{"compound": "HgSnS(001) surface", "space_group": "#11", "system": "outermost layer Hg, subsurface S", "method": "r2SCAN+rVV10", "average surface stress (fxx + fyy)/2 (positive in tension) [N/m]": 0.3}
{"compound": "TiPd3Al(110) surface", "space_group": "#63", "system": "outermost layer Pd, subsurface Al", "method": "r²SCAN", "average surface stress (fxx + fyy)/2 (positive in tension) [N/m]": 1.6}
{"compound": "NbO-type tungsten mononitride(111) surface", "system": "outermost layer half a plane of N, subsurface W", "method": "r²SCAN", "average surface stress (fxx + fyy)/2 (positive in tension) [N/m]": -2.8}
{"compound": "Ba3Ag4Au2(31-3) surface", "space_group": "#12", "system": "outermost layer Ba3Ag4Au2, subsurface Ba3Ag4Au2", "method": "r²SCAN", "average surface stress (fxx + fyy)/2 (positive in tension) [N/m]": 0.4}
{"compound": "Ru7B3", "space_group": "P63mc", "system": "(10-10) surface, ending in Ru over 2 Ru", "method": "r²SCAN", "average surface stress (fxx + fyy)/2 (positive in tension) [N/m]": 2.8}
{"compound": "Er2Pd2In(201) surface", "space_group": "#127", "system": "outermost layer Pd, subsurface Er", "method": "r²SCAN", "average surface stress (fxx + fyy)/2 (positive in tension) [N/m]": 0.9}
{"compound": "μ-Nb6Co7(01-12) surface", "space_group": "#166", "system": "outermost layer Nb2Co2, subsurface Co", "method": "r²SCAN", "average surface stress (fxx + fyy)/2 (positive in tension) [N/m]": 2.8}
{"compound": "NiIrO4(100) surface", "space_group": "#65", "system": "outermost layer O, subsurface NiIrO2", "method": "r²SCAN", "average surface stress (fxx + fyy)/2 (positive in tension) [N/m]": 1.1}
{"compound": "MnFeGe", "space_group": "Pmmn", "system": "(100) surface, ending in half a plane of MnFeGe over MnFeGe", "method": "r²SCAN", "average surface stress (fxx + fyy)/2 (positive in tension) [N/m]": 1.0}
{"compound": "rock-salt yttrium bismuthide(100) surface", "space_group": "#225", "system": "outermost layer YBi, subsurface YBi", "method": "r2SCAN+rVV10", "average surface stress (fxx + fyy)/2 (positive in tension) [N/m]": 1.1}
{"compound": "SrPdPt(001) surface", "space_group": "#74", "system": "outermost layer half a plane of Pd, subsurface Sr", "method": "r²SCAN", "average surface stress (fxx + fyy)/2 (positive in tension) [N/m]": 1.7}
{"compound": "BaGeSiS4(001) surface", "space_group": "#11", "system": "outermost layer 2 S, subsurface BaGeSi", "method": "r2SCAN+rVV10", "average surface stress (fxx + fyy)/2 (positive in tension) [N/m]": 0.3}
{"compound": "Sc3IrC4(001) surface", "space_group": "#71", "system": "outermost layer Sc, subsurface 2 C", "method": "r²SCAN", "average surface stress (fxx + fyy)/2 (positive in tension) [N/m]": 2.3}
{"compound": "Sr2Pd2Ge(010) surface", "space_group": "#43", "system": "outermost layer half a plane of Ge, subsurface Sr", "method": "r²SCAN", "average surface stress (fxx + fyy)/2 (positive in tension) [N/m]": 1.3}
{"compound": "TiSnO4(010) surface", "space_group": "#65", "system": "outermost layer O, subsurface TiSnO2", "method": "r²SCAN", "average surface stress (fxx + fyy)/2 (positive in tension) [N/m]": 1.0}
{"compound": "Cs", "space_group": "Im-3m", "system": "(110) surface, ending in half a plane of Cs over Cs", "method": "r²SCAN", "average surface stress (fxx + fyy)/2 (positive in tension) [N/m]": 0.0}
{"compound": "Sr6Pd2Au(10-11) surface", "space_group": "#162", "system": "outermost layer Sr, subsurface Sr and Pd", "method": "r²SCAN", "average surface stress (fxx + fyy)/2 (positive in tension) [N/m]": 0.2}
{"compound": "Zr4Co2In4Sn(10-1) surface", "space_group": "#10", "system": "outermost layer In, subsurface In", "method": "r²SCAN", "average surface stress (fxx + fyy)/2 (positive in tension) [N/m]": 1.4}
{"compound": "Sr2MnReO6", "space_group": "P21/c", "system": "(10-1) surface, ending in O over O and O", "method": "r²SCAN", "average surface stress (fxx + fyy)/2 (positive in tension) [N/m]": 1.3}
{"compound": "Zr2Au(001) surface", "space_group": "#139", "system": "outermost layer half a plane of Au, subsurface Zr", "method": "r²SCAN", "average surface stress (fxx + fyy)/2 (positive in tension) [N/m]": 2.1}
{"compound": "Zr4C3N", "space_group": "Pm-3m", "system": "(110) surface, ending in half a plane of Zr2C2 over Zr2CN", "method": "r²SCAN", "average surface stress (fxx + fyy)/2 (positive in tension) [N/m]": 0.5}
{"compound": "Sr2BiIrO6(111) surface", "space_group": "#14", "system": "outermost layer O, subsurface O", "method": "r²SCAN", "average surface stress (fxx + fyy)/2 (positive in tension) [N/m]": 0.6}
{"compound": "MnSi2", "space_group": "P4/mmm", "system": "(001) surface, ending in Si over Mn", "method": "r²SCAN", "average surface stress (fxx + fyy)/2 (positive in tension) [N/m]": 1.5}
{"compound": "Al12Si(110) surface", "space_group": "#204", "system": "outermost layer half a plane of Si, subsurface Al", "method": "r²SCAN", "average surface stress (fxx + fyy)/2 (positive in tension) [N/m]": 1.0}